Calculated properties

* HfCu (No. 129): r2SCAN formation energy -0.2 eV per atom
* Na5Pr4Ge4O16F (No. 82): r2SCAN formation energy -2.6 eV per atom